First-principles data

Cl10H6Pb4Si4 (No. 2), uniaxial strain ε = -3.6% along [100] by rVV10 => harmonic mean of the directional hole effective masses 3.876 m_e, elastic strain energy 1.768 meV atom⁻¹, tension-positive uniaxial stress -0.371 GPa
AgAu2In2Pd3 (No. 160) by HISS => average DOS within approximately ±0.2 eV of the Fermi level 0.280 states/eV per atom
In2Al4As5Sb (P3m1), -0.5% biaxial strain in the (0001) plane by r2SCAN meta-GGA => CBM effective mass 0.10 m_e
CrMnMo2 (No. 225) by r2SCAN meta-GGA (remark: doubtful) => Hill shear modulus 110.8 GPa, polycrystalline Poisson's ratio ν (Hill average) 0.323, longitudinal wave speed c_L in a polycrystal 6.748 km s⁻¹, S-wave velocity of the polycrystalline material 3.448 km s⁻¹, elastic-constant Debye temperature T_D 485.2 K